Crystal & Case & Method & Remark & Result \\
\hline
clean monoclinic ZrO2(-111) & ordered monolayer of the thiol C7H8S (R-SH → RS* + H*, R = benzyl, H* on a surface anion), coverage 4.51 molecules nm⁻², 2 per surface cell & optB88-vdW on rev-vdW-DF2 geometries & this kind of calculation missed its lab check; such changes were mostly too negative; protons moved, so the layer isn't quite the equation's product & work function shift relative to the uncoated surface, from the vacuum potential step in the absence of band bending -1.26 eV \\
unfunctionalized RuAl(110) & ordered monolayer of the carboxylic acid C7H6O2 (R-COOH → RCOO* + ½ H2, R = phenyl), coverage 3.99 molecules nm⁻², 2 per surface cell & rev-vdW-DF2 & this kind of calculation missed its lab check; r2SCAN+rVV10's magnetism here may be an artefact; such changes were mostly too negative & work function change upon coating -1.53 eV \\
clean Ir(111) single-crystal surface & ordered monolayer of the carboxylic acid C7H6O2 (R-COOH → RCOO* + ½ H2, R = phenyl), coverage 3.93 molecules nm⁻², 2 per surface cell & r²SCAN+rVV10 on rev-vdW-DF2 geometries & this kind of calculation missed its lab check; such changes were mostly too negative & work function change upon coating -2.13 eV \\
bare Al(111) & ordered monolayer of the thiol C11H24S (R-SH → RS* + ½ H2, R = undecyl), 4.15 molecules per nm², 2 per cell & BEEF-vdW on rev-vdW-DF2 geometries & this kind of calculation missed its lab check; such changes were mostly too negative; a thicker slab binds a little more weakly & work function change upon coating -0.75 eV \\
bare wurtzite ZnO(10-10) & ordered monolayer of the thiol C11H25NS (R-SH → RS* + H*, R = 11-aminoundecyl, H* on a surface anion), 4.47 molecules per nm², 3 per cell & rev-vdW-DF2 & this kind of calculation missed its lab check; such changes were mostly too negative & work function shift relative to the uncoated surface, from the vacuum potential step in the absence of band bending -1.73 eV \\
unfunctionalized GaN(10-10) & ordered monolayer of the sulfonic acid C4H10O3S (R-SO3H → RSO3* + H*, R = butyl, H* on a surface anion), coverage 3.04 molecules nm⁻², 1 per surface cell & optB88-vdW on rev-vdW-DF2 geometries & this kind of calculation missed its lab check; such changes were mostly too negative & work function shift relative to the uncoated surface, from the vacuum potential step in the absence of band bending -0.22 eV \\